Simulation summary

| crystal | symmetry | functional | result |
|---|---|---|---|
| Rb5AuCl4 | I4/mmm | r2SCAN+rVV10 shifted to the HSE06 gap | n_∞ 1.70; electronic contribution to the dielectric constant 2.88; n at 589 nm 1.75; long-wavelength Δn 0.022; refractive-index anisotropy at 589 nm 0.040; ν_d 15 |
| Sr3ThS7 | Imm2 | r2SCAN+rVV10 shifted to the HSE06 gap | n_∞ 2.26; electronic contribution to the dielectric constant 5.09; n at 589 nm 2.35; long-wavelength Δn 0.091; refractive-index anisotropy at 589 nm 0.101; direct absorption onset at α = 1 μm⁻¹ 3.42 eV |
| Tl2ThCl6 | P2_1/c | r2SCAN shifted to the HSE06 gap + spin-orbit coupling | n_∞ 1.89; electronic contribution to the dielectric constant 3.58; n at 589 nm 1.94; long-wavelength Δn 0.012; refractive-index anisotropy at 589 nm 0.013; ν_d 28 |
| Y2TeSeS | C2/m | r2SCAN+rVV10 shifted to the HSE06 gap | n_∞ 2.65; electronic contribution to the dielectric constant 7.03; n at 589 nm 2.92; long-wavelength Δn 0.139; refractive-index anisotropy at 589 nm 0.208; direct absorption onset at α = 1 μm⁻¹ 2.77 eV |
| Na3Y3PaS8 | R-3m | r2SCAN shifted to the HSE06 gap | n_∞ 2.16; electronic contribution to the dielectric constant 4.68; n at 589 nm 2.18; long-wavelength Δn 0.155; refractive-index anisotropy at 589 nm 0.121; direct absorption onset at α = 1 μm⁻¹ 1.86 eV |
| BaLaMnN4 | P21/m | r2SCAN shifted to the HSE06 gap | n_∞ 2.60; electronic contribution to the dielectric constant 6.75; n at 589 nm 2.99; long-wavelength Δn 0.108; refractive-index anisotropy at 589 nm 0.108; direct absorption onset at α = 1 μm⁻¹ 2.17 eV |
| FrCrMo2O8 | P-3m1 | r2SCAN+U shifted to the HSE06 gap | n_∞ 1.86; electronic contribution to the dielectric constant 3.48; n at 589 nm 1.91; long-wavelength Δn 0.009; refractive-index anisotropy at 589 nm 0.017; ν_d 26 |
| Cs4PrAc3O8 | R-3m | r2SCAN shifted to the HSE06 gap | n_∞ 1.90; electronic contribution to the dielectric constant 3.59; n at 589 nm 1.93; long-wavelength Δn 0.052; refractive-index anisotropy at 589 nm 0.056; ν_d 34 |